- monoclinic Hf0.25Zr0.75O2, space group P21/c, with Si substituted on 6.25% of the cation sublattice, no applied stress, one SQS realization with cell contents Zr23Hf7Si2O64: r²SCAN+rVV10 (remark: not checked against measurements) Hill bulk modulus 204 GPa, Hill shear modulus 89 GPa
- monoclinic (P21/c) ZrO2 with Ba on 6.25% of the cation sites and Nb on 12.5% of the cation sites, stress-free, one quasi-random Zr26Nb4Ba2O64 cell: r²SCAN+rVV10 (remark: not checked against measurements) Hill bulk modulus 131 GPa, Hill shear modulus 71 GPa